The reaction NMe2* + H* → HNMe2 (ligand's removal by adsorbed hydrogen; following HNMe2 → NMe2* + H*) on clean tungsten (110) surface (1.13 nm² simulation cell) was studied in RPBE//r²SCAN+rVV10 (remark: not checked against measurements), where its forward reaction barrier, Ea,fwd equals 1.39 eV and its overall kinetic barrier for reaction and desorption (largest cumulative climb between any state and a later one) equals 1.39 eV. The reaction Sn-O-H* + SiCl4 → Sn-O-SiCl3* + HCl (next cycle's ligand exchange; following O-H* + SnCl4 → O-SnCl3* + HCl and then O-SnCl3* + H2O → O-SnCl2(OH)* + HCl and then O-SnCl2(OH)* + H2O → O-SnCl(OH)2* + HCl and then O-SnCl(OH)2* + H2O → O-Sn(OH)3* + HCl; the grafted Sn is bonded to one O and one OH of the surface) on α-cristobalite SiO2(101) with 4.9 single silanols per nm² (1.63 nm² cell) was studied in HSE06-D3(BJ)//r²SCAN+rVV10 (remark: r2SCAN+rVV10 missed its lab check on barriers; a higher saddle may lie on the way; the starting surface has a lower form), where its E_act (adsorbed reactants → TS) equals 0.49 eV, its ETS relative to the separated reactants equals -0.11 eV, its reverse barrier from the adsorbed products equals 0.84 eV and its overall kinetic barrier (largest E_later − E_earlier over all pairs of states, counting desorption) equals 0.49 eV. Within RPBE//r²SCAN+rVV10, the reaction SiH3CH3(g) → SiH2CH3* + H* (dissociative adsorption) at the two atoms of one dimer (bare Ge and bare Ge) on clean Si(001)-2x1 surface whose first and second atomic layers are Ge (2.36 nm² simulation cell) (remark: r2SCAN+rVV10 missed its lab check on barriers; a lower path may exist) is found to have a barrier height referenced to the adsorbed state of 0.79 eV, a transition state energy with respect to the isolated reactants of 0.88 eV, a reverse barrier of 1.60 eV and an overall activation energy, largest rise from any state to a later one of 0.88 eV. The etch step (*Ge)2(*SiCl)SiCl + Cl(g) → (*Ge)(*SiCl)SiCl2 + *Ge• (Cl• breaking the Si-Ge back bond, from the Si side; Ge in place of two of the site's Si neighbours) on mono-Cl-terminated Si(100)-(2×1) (one Cl bonded to each dimer atom) (in-plane supercell area: 1.18 nm2) was studied in RPBE//r²SCAN+rVV10 (remark: r2SCAN+rVV10 missed its lab check on barriers; semilocal DFT tends to lower or remove radicals' barriers; the saddle covers only part of the step; the saddle may be that of another motion), where its E(TS) − E(adsorbed state) equals 0.22 eV and its overall energy barrier (largest energy rise from any state to any later state) equals 0.22 eV.